DFT results

- BNNi2O6 (R32, rhombohedral): HSE06 narrowing of the HSE06 gap on aligning the spins 0.56 eV, HSE06 gap with parallel spins 2.52 eV